Calculated properties

[optB88-vdW] Pb2Zn3Se4Te (R3m) (remark: doubtful: it includes the strain energy of another functional's geometry): energy of formation = -0.49 eV per atom